According to r2SCAN, a slab model of the (010) surface of Cu₅Rh (with a thickness of about 7 Å) has an E_vac − EF of 4.72 eV.
At the r2SCAN level, the (0001) surface of Pd3AuBi2Sb6 (space group R-3) (3.7 Å film) shows an average nearest-neighbour interatomic distance of 2.833 Å, a separation of the film's two opposite outermost atomic planes of 2.039 Å and a shortest interatomic distance of 2.800 Å.
According to r2SCAN, neutral V(Co) in CoLaMg₂Ba (space group P4/mmm, tetragonal) (30-site supercell) has an average outward breathing displacement of the defect's nearest neighbours of 0.065 Å and a maximum change in position of a host atom of 0.276 Å.
At the LDA level, Sb(As) in Sc₄GeAsTe₂ (space group P2/m, monoclinic) (1/4 substitution) (remark: doubtful: it includes the strain energy of another functional's geometry) shows a ΔE_sub of 1.09 eV.
According to PBEsol, Pt(Ru) in AgCoRuNb (space group Pmmm, orthorhombic) (12.5% Pt-doped) has an a-axis lattice constant of 3.582 Å, a unit-cell parameter b of 3.902 Å, a c of 4.050 Å, a mean dopant-site bond length (CN = 12) of 2.745 Å and a volumetric strain based on volume per atom of 0.326 %.
At the PET-OMat-S (machine-learned potential) level, ordered Cs₀.₈K₀.₂H (space group R3̄m, rhombohedral) shows an elastic stiffness coefficient c44 of 8.03 GPa, a ν (Hill average) of 0.210, an isotropic aggregate VP of 2.509 km s⁻¹, a polycrystalline transverse sound velocity of 1.520 km s⁻¹ and a Debye temperature from elastic constants of 158.9 K.
At the PET-OMat-S (machine-learned potential) level, AlCuPtTi (space group F4̄3m, cubic) shows a bulk modulus of 160 GPa.
According to LDA, Br(O) (next to 1 Ir) in IrBa₂O₄ (space group I4/mmm, tetragonal) (1/20 substitution) has a DOS near EF (about ±0.4 eV) of 0.461 states/eV per atom.
At the r2SCAN level, Al(C) in rhombohedral BaCN₂ (1/12 substitution) shows a total spin magnetic moment of the cell of 1 Bohr magnetons and a largest single-site spin moment (m_max) of 0.296 Bohr magnetons.
At the LDA level, the Sc₆As₅Se (010) surface (space group C2/m, monoclinic) (17.2 Å thin film) shows an E_vac − EF of 3.97 eV.
According to PBEsol, In₆P₅As (space group C2, monoclinic) (remark: without LO-TO splitting) has an ω_max(Γ) of 332 1/cm.
At the HSE06 level, Cd substituting for Au in ZrAuGe2 (space group C2/m) (1 in 8) shows a DOS near EF (about ±0.4 eV) of 0.352 states/eV per atom.
At the SevenNet-l3i5 (machine-learned potential) level, Ni₄CuRh₃ (space group Cmmm, orthorhombic) shows a G_Hill of 69.77 GPa, an E_VRH of 188.4 GPa, a maximum zone-centre phonon frequency ω_max of the modelled cell of 256.6 1/cm, a formation energy referenced to the Cmmm phases of Rh₃Ni₅ and Rh₃Cu₅ of -6.141 meV/atom, a ν (Hill average) of 0.350 and an isotropic aggregate VP of 5.437 km s⁻¹.
According to HSE06, neutral S(Se) in ordered PbS₀.₇₅Se₀.₂₅ (space group Fmm2, orthorhombic) (32 atoms per supercell, pure elements as reference) (remark: doubtful: it includes the strain energy of another functional's geometry) has an E_f of -0.01 eV.
At the PBEsol level, Pt(Ni) in NiFeAs (space group P6̄2m, hexagonal) (1/9 substitution) (remark: not the ground state) shows a ΔE_sub of 0.88 eV.
According to TASK, the ordered Sc₀.₅In₀.₅N (010) surface (space group Pmc2₁, orthorhombic) (6.1 Å thin film) has a valence band maximum below the vacuum level of 5.17 eV.
At the HSE06 level, the (010) surface of Y2SSe2 (space group Immm) (5.6 Å film) shows a calculated direct band gap of 2.711 eV.
According to N12, the (100) surface of Mg2Zn2Al (space group P4/mbm) (13.2 Å film) has a surface energy of 1.17 J/m2.
At the HSE06 level, SnHgPb₂Te₂Se₂ (space group P2/m, monoclinic) shows a DOS near EF (about ±0.4 eV) of 0.169 states/eV per atom.
At the TASK level, Nb(Ti) in ordered Zr₀.₅Ti₀.₅B₂ (space group P6/mmm, hexagonal) (25% Nb-doped) shows a DOS near EF (about ±0.4 eV) of 0.145 states/eV per atom.
At the PBEsol level, CrW₂MoTa₂N₆ (space group C2/m, monoclinic) shows a volume of 9.9 A^3/atom.
At the r2SCAN level, Fe₂VTaP₂ (space group Pmn2₁, orthorhombic) shows a calculated bandgap of 0.00 eV.
According to WC, ScSrSb (space group P4/nmm, tetragonal) has a DOS near EF (about ±0.2 eV) of 1.284 states/eV per atom.
According to PBEsol, InPd₆La₂ (space group P3̄m1, trigonal) (remark: doubtful) has a DOS near EF (about ±0.2 eV) of 0.319 states/eV per atom.